Simulation summary

compound	case	method	q_Bader(As) averaged over 3 atoms 2.8 Å from the defect center [e]	q_Bader(Ga) averaged over 3 atoms 3.2 Å from the defect center [e]	q_Bader(Ga) averaged over 6 atoms 4.1 Å from the defect center [e]	Bader effective charge of an individual Ga atom at a distance of 4.8 Å from the defect center [e]	q_Bader(Ga) averaged over 2 atoms 4.9 Å from the defect center [e]
cubic gallium(III) arsenide	complex formed by Te substituting for As and a Ga vacancy defect (TeAs–VGa), charge -2	r²SCAN	-0.53	0.64	0.63	0.64	0.64